First-principles data

When BiNbO4 (Cc) is calculated with r2SCAN+D3, the density is 7.28 g/cm³ and the energy above competing phases is 14 meV/atom. When BiNbO4 (phase not stated) is measured, the density is 7.297 g/cm³ (from XRD lattice parameters).
When Cs2MnSnCl6 (P4/mmm) is calculated with r2SCAN+rVV10, the density is 3.60 g/cm³, the energy above competing phases is 37 meV/atom and the cohesive energy is 3.48 eV/atom.
We ran rev-vdW-DF2 on La2GeI2 (R-3m, rhombohedral) and found that its density is 5.42 g/cm³ and its energy above competing phases is -10 meV/atom.
When MgIn2 (P-3m1, trigonal) is calculated with r2SCAN, the density is 5.75 g/cm³, the energy above competing phases is 46 meV/atom, the cohesive energy is 2.23 eV/atom and the states at Fermi level is 0.35 per eV per atom.
When LuCoC2 (Amm2) is calculated with r2SCAN, the density is 9.50 g/cm³, the energy above competing phases is -51 meV/atom, the cohesive energy is 6.44 eV/atom and the states at Fermi level is 0.38 per eV per atom.
We ran r2SCAN on LiScC2 (Immm, orthorhombic) and found that its density is 2.75 g/cm³, its energy above competing phases is 131 meV/atom, its cohesive energy is 5.44 eV/atom and its states at Fermi level is 0.36 per eV per atom.
We ran r2SCAN+rVV10 on LuH3 (P63/mmc) and found that its density is 8.70 g/cm³, its energy above competing phases is 10 meV/atom, its cohesive energy is 3.60 eV/atom and its states at Fermi level is 0.04 per eV per atom. Experiment gives LuH3 (hexagonal, P-3c1) a density of 8.36 g/cm³.
We ran r2SCAN on Rh2O3 (Pbca) and found that its density is 8.13 g/cm³, its energy above competing phases is -33 meV/atom and its cohesive energy is 4.77 eV/atom. As measured, it has a density of 8.19 g/cm³ (III, orthorhombic, X-ray density, metastable at room temperature, X-ray diffraction).